With rev-vdW-DF2, we obtain for the decomposition of surface-bound NH2N to surface-bound NH2 and nitrogen adatom on Ni(111) (remark: this method missed its lab check) an activation barrier relative to the adsorbed reactant of 0.85 eV.